formula & symmetry & case & functional & density of electronic states g(E) within roughly 0.4 eV on either side of the Fermi level [states/eV per atom] \\
\hline
Ru₂CaBa₃O₈Cl & #8 & middle dopant pair & HSE06 hybrid DFT & 0.288 \\